Calculated properties

At the SevenNet-0 (machine-learned potential) level, rhombohedral CSi<sub>5</sub> [R32, No. 155] shows a volume of 16.4 Å³/atom.
At the LDA+U level, trigonal SrSiVBiO<sub>8</sub> [P3, No. 143] shows a volume of 12.7 Å³/atom.